With DFT-HSE06, we obtain for PdSe2Ti (space group C2/m) a theoretical minimum direct energy gap of 1.19 eV and a theoretical band-gap energy (incl. SOC) of 1.12 eV.
With DFT-HSE06, we obtain for C8H16N6S2 (space group C2/c) a theoretical minimum direct energy gap of 2.81 eV and a theoretical band-gap energy (incl. SOC) of 2.67 eV.